Calculations on H at an interstitial site in amorphous InGaZnO4 formed by cooling at 270 K/ps (EF at the CBM, referenced to ½H2) with DD-PBE0 (remark: a learned potential made the glass; not checked against measurements) yield a standard deviation among samples of the formation energy at the energetically most favorable site, charge +1 of 0.16 eV and a sample-to-sample standard deviation of the defect formation energy at the lowest-energy site (q = -1, only hydride configurations counted at q = -1) of 0.20 eV.